RaGe₂ in I4₁/amd by r2SCAN → energy of formation -0.45 eV per atom
LiYBr₂ in P6₃/mmc by HSEsol → theoretical band gap 0.32 eV